First-principles data

Ba2Ag5BiS6 (C2/m), Se substituting for S (next to 1 Ag, 3 Ba and 2 Bi), 1 in 18 | PET-MAD-S 1.6 (machine-learned potential) | substitution energy: 0.2 eV
Zr5C4N (C2/m), Ge substituting for C (site 2 of 2), 1 in 12 | r2SCAN | substitution energy: 2.8 eV